First-principles data

With r²SCAN, we obtain for BaF2 (Fm-3m, No. 225) (fluorite structure, uniaxial tension along [100], all other stress components relaxed) a strain energy at 15% tensile strain of 91.6 meV per atom.
Calculations on the band of the rock of CH2 bonded to C and Ru (mixed with the rock of CH3 bonded to C; twist of CH2 bonded to C and Ru; the lower in wavenumber of 2 such; one mode per cell) at the reacting site after the step Ru(dmbd)(CO)3 → Ru(dmbd)(CO)2* + CO* (dmbd = 2,3-dimethylbutadiene) on bare Al(111) (1.1 nm² cell) with r2SCAN+rVV10 (remark: not checked against measurements; the product may have lower forms) yield an infrared band strength per cell for out-of-plane polarisation of 0.2 km/mol.
Calculations on cubic SrTiO3 (Pm-3m) with Sb on 12.5% of the Ti sites (2.1×10²¹ cm⁻³) (periodic array of neutral dopants, at the undoped r2SCAN lattice) with r²SCAN (remark: not checked against measurements; forms that distort the whole host were lower) yield a shift of the Fermi level relative to the conduction band edge due to spin-orbit coupling (rigid-band undoped host, same electron count) of 0.010 eV.
With r2SCAN + one-dimensional multiphonon theory with HSE06 coupling, we obtain for a substitutional O dopant (OSi) in c-Si (net magnetization 0 μB (q = 0), 1 μB (q = -1)) (remark: it has rearranged away from the named sites; from an extrapolated curve; such values missed their lab check badly, and real capture can be far faster) an electron trapping cross-section at 300 K, direct multiphonon mechanism, trap charge 0 before capture of 4.9e-15 cm².
Calculations on Rh on the La site (RhLa) in A-type La2O3 with r²SCAN (remark: this charge state isn't settled) yield a r_min(Rh–O), charge state q = +5 of 1.94 Å and a magnitude of the Rh displacement from its lattice site for defect charge +5 of 0.50 Å.
Calculations on interstitial O (3.4 Å into the electrode from the electrode's outer plane; nearest its centre are O at 0.0 Å, Ta at 2.0 Å and Ta at 2.0 Å) in a stack of TaN(001)/monoclinic HfO2(001)/TaN(001) with PBEsol on r2SCAN geometries (remark: atoms' shifts narrowly missed their lab check; one small model of the interface; the stack has a lower, rebuilt form; includes a wider rearrangement of the stack) yield an initial-state Ta 4f BE shift due to the defect for the atom with the lower of 2 distinct values 2.0 Å from its center of 0.07 eV, a defect-induced Ta 4f core-level binding energy shift (initial-state approximation, single atom at 2.0 Å from the defect centre, higher-valued of 2 groups there) of 0.56 eV, a defect-induced initial-state Ta 4f binding-energy shift averaged over 2 atoms 2.1 Å from the defect center of 0.25 eV, an initial-state N 1s BE shift due to the defect for the atom with the lower of 2 distinct values 2.3 Å from its center of -0.66 eV, a defect-induced N 1s core-level binding energy shift (initial-state approximation, single atom at 2.3 Å from the defect centre, higher-valued of 2 groups there) of -0.57 eV and an initial-state shift in the 1s binding energy of one nitrogen atom caused by the defect centered 2.4 Å away of -0.80 eV.
Calculations on N on O's site with added H near the interface of amorphous Al2O3 on β-Ga2O3(-201) (3.3 Å into β-Ga2O3 from interface 1) with r²SCAN (remark: one site in one model; one charge is only metastable; the passivant doesn't stay bonded at the defect; the same calculation in HSE06 missed its lab check) yield a thermodynamic transition level ε(+1/0) relative to the β-Ga2O3 VBM of -0.01 eV.
With rev-vdW-DF2//r2SCAN+rVV10, we obtain for the removal of one surface atom as Si(g) on 4H-SiC(11-20), clean before adsorbing 0.9 O nm⁻² (1.07 nm² supercell) (remark: not checked against measurements; a rebuilt layer, which a real surface needn't reach; an upper bound; this coverage is unstable against its neighbours, or a lower structure was missed) a ΔE_removal at the most favorable site found, with any ligands drawn from the surface of 7.33 eV.
With HSE06 on r2SCAN geometries, we obtain for a Ga atom (bonded to 4 O; 3.24 Å from the defect) at an O vacancy holding one H (charge -1; as H on metal; the missing O was bonded to 1 Ga and 3 Zn; nearest metals Zn at 1.7 Å, Ga at 1.8 Å, Zn at 2.1 Å, Zn at 2.1 Å and Ga at 3.4 Å) in amorphous multicomponent oxide with In, Ga and Zn cations in a mole ratio of 1:3:6 (remark: such values missed their lab check; a learned potential made the glass; it may ionize in a larger cell; metals trap two of the electrons, and in HSE06 such forms are almost never as stable as charge +1) a ⁷¹Ga quadrupole coupling constant (C_Q) of 15.9 MHz.
With binary-encounter-Bethe (BEB) theory on G0W0 levels//ωB97X-D3(BJ), we obtain for gaseous TiCl2(NEtMe) (name: dichloro(ethylmethylamido)titanium) (remark: not checked against measurements) a total cross section for ionization by electron impact at 10 eV of 0.153 Å², a total cross section for ionization by electron impact at 12 eV of 0.671 Å², a total cross section for ionization by electron impact at 15 eV of 3.25 Å², a total cross section for ionization by electron impact at 20 eV of 8.22 Å², a total cross section for ionization by electron impact at 30 eV of 15.1 Å² and a total cross section for ionization by electron impact at 50 eV of 20.6 Å².
Calculations on N on the S site (NS) in zincblende ZnS (F-43m, No. 216) with HSE06 (remark: a lower state may be missing; a further charge may be stable; not checked against measurements) yield a minimum stable charge q_min of -1 e.
Calculations on an ordered monolayer of the phosphonic acid C8H19O3P (R-PO(OH)2 → RPO3H* + ½ H2, R = octyl) on unfunctionalized ZrN(100) (grafting density 3.82 molecules/nm², 2 per simulation cell) with rev-vdW-DF2 yield a number of gauche defects in the chains of 0 per cell, an average number of bonds formed with the substrate of 2 per molecule and a mean O_ads–Zr_surf bond length of 2.21 Å.
With transition-state theory on rev-vdW-DF2//r2SCAN+rVV10, we obtain for the reaction O-AlCl(OH)* + H2O → O-Al(OH)2* + HCl (co-reactant's ligand exchange; following O-H* + AlCl3 → O-AlCl2* + HCl and then O-AlCl2* + H2O → O-AlCl(OH)* + HCl; the grafted Al is bonded to one O and one OH of the surface) on α-cristobalite SiO2(101) with a single-silanol density of 4.9 nm⁻² (cell area 1.63 nm²) (remark: r2SCAN+rVV10 missed its lab check on barriers; a higher saddle may lie on the way; the products lie above the transition state) a decadic logarithm of the rate of passage over the barrier (s⁻¹ per empty site) starting from gas at 1 Torr and 200 °C of 0.8, a decadic logarithm of the rate of passage over the barrier (s⁻¹ per empty site) starting from gas at 1 Torr and 300 °C of 0.9, a decadic logarithm of the rate of passage over the barrier (s⁻¹ per empty site) starting from gas at 1 Torr and 400 °C of 1.0, a base-10 log of the elementary-step rate constant, in s⁻¹, from the adsorbed initial state at 100 °C of -0.2, a base-10 log of the elementary-step rate constant, in s⁻¹, from the adsorbed initial state at 200 °C of 2.5 and a base-10 log of the elementary-step rate constant, in s⁻¹, from the adsorbed initial state at 300 °C of 4.2.
With r2SCAN+rVV10, we obtain for two adjacent substitutional N atoms on Te sites within the same Te layer of suspended single-layer 2H-MoTe2 (remark: such values missed their lab check) an ε(2−/−) − Ev of 1.42 eV, an Ec − ε(2−/−) of -0.25 eV and a position of the -1/-2 defect transition level relative to E_vac of -3.65 eV.
With HSE06 (relaxed in HSE06), we obtain for V_O defect in amorphous In-Sb oxide, In/Sb = 5/1 (Fermi energy at EC, chemical potential set by ½O2) (remark: a learned potential made the glass; not checked against measurements) a σ(E_f) over sites, q = +2 of 0.62 eV.
With optB88-vdW//rev-vdW-DF2, we obtain for CH3OH_ad on the ruthenium (0001) facet already bearing Cp ligands at a surface density of 1.3 nm⁻² (supercell area of 1.59 nm²) (remark: the same calculation in rev-vdW-DF2 missed its lab check on clean surfaces) an energy of adsorption (negative = exothermic) of -0.72 eV.
With r²SCAN, we obtain for an O atom (bonded to 2 In and 1 Ga; 3.31 Å from the defect) at an O vacancy holding one H (charge -1; as H on metal; the missing O was bonded to 2 In and 1 Ga; nearest metals Ga at 1.7 Å, In at 1.8 Å, In at 2.2 Å, Ga at 3.1 Å and Ga at 3.4 Å) in amorphous multicomponent oxide with In, Ga and Zn cations in a mole ratio of 3:2:1 (remark: not checked against measurements; a learned potential made the glass; it may ionize in a larger cell; metals trap two of the electrons, and in HSE06 such forms are almost never as stable as charge +1; without the cell's charged background, about 0.2 eV higher per unit of positive charge; with the core hole its sign may differ) an initial-state contribution to the O 1s binding energy shift from the average over O atoms in the defect-free film of -0.51 eV and a change in the atom's initial-state O 1s binding energy on introducing the defect of -0.12 eV.
Calculations on the etch step (*N)2(*NH)SiH + HCl(g) → (*N)2(*NH)SiCl + H2(g) (HCl replacing H) on β-Si3N4(0001) surface with 6.0 Si-H and 6.0 NH groups per nm² (cell area 1.50 nm²) with r2SCAN+rVV10 (remark: this method missed its lab check on barriers) yield an Ea (from the adsorbed state) of 1.47 eV, a transition-state energy relative to the separated reactants of 1.13 eV and a ΔE‡_rev (adsorbed products → TS) of 2.16 eV.
With PBEsol on HSE06 geometries, we obtain for Y on the Hf site paired with Ti on the Hf site (YHf–TiHf) in hafnon (HfSiO4) (charge 0, spin 1/2, about C1 symmetry, nucleus: Ti with 8 O at 1.96 to 2.57 Å, part of the defect, 2.18 Å from the atom with the most spin) a net unpaired spin inside the atomic Voronoi polyhedron of -0.019 electrons.
With RPBE//rev-vdW-DF2, we obtain for CH* → C* + H* on Si/Ti-terminated Ti5Si3(0001) (remark: the program warned about an electronic state) a forward activation barrier from the adsorbed reactant of 1.03 eV.
Calculations on the reaction AlCl* → Al* + Cl* on Al/Rh-terminated RhAl(110) precovered with 4.9 AlCl per nm² (1.01 nm² cell) with optB88-vdW//rev-vdW-DF2 (remark: the same calculation in rev-vdW-DF2 missed its lab check on clean surfaces' barriers; an adsorbed state may be short-lived; the barrier may be too high, as the path starts above the reactants' lowest state) yield a reverse reaction barrier with respect to separately adsorbed products of 0.46 eV.
With r²SCAN, we obtain for an In atom (bonded to 6 O; 3.92 Å from the defect) at an O vacancy with one H 3.7 Å away (charge -1; as H on metal; the missing O was bonded to 3 In; the metals nearest to the vacant site are In at 1.9 Å, In at 2.0 Å, In at 2.4 Å, In at 2.7 Å and Zn at 4.0 Å) in amorphous InZnO_x (In/Zn = 5/1) (remark: such values missed their lab check, which had only other elements; a learned potential made the glass; the structure isn't a minimum in HSE06; it may ionize in a larger cell; metals trap two of the electrons, and in HSE06 such forms are almost never as stable as charge +1) a ¹¹⁵In quadrupole coupling C_Q (eQV_zz/h) of 139 MHz and an electric-field-gradient (EFG) asymmetry η of 0.08.
With PBEsol, we obtain for Pd3 cluster adsorbed on the bare (100) surface of distorted cubic TaN (most stable configuration found, no reaction with the surface) (remark: the same calculation in r2SCAN+rVV10 missed its lab check; a soft, vacancy-free slab, unlike the real crystal) an Eb/n relative to isolated adatoms (positive = attractive) of 0.36 eV, a detachment energy of one atom to an isolated adatom of 0.60 eV, a formation energy per atom with respect to bulk metal of 0.73 eV and a per-atom atomisation energy of the adsorbed cluster into gas-phase atoms, leaving the clean slab of 3.72 eV.
With r2SCAN+rVV10, we obtain for the ligand transfer O* + MoF6 → O-MoF5* + F*, which hands F to a top Mg atom (originally bonded to 5 O) on (100)-oriented MgO with a clean surface (1.41 nm² supercell) (remark: includes a rearrangement of the surface; its electronic state is in doubt; the path was followed in a higher electronic state) a ZPVE correction to ΔE_rxn (product relative to separated reactants) of 0.00 eV.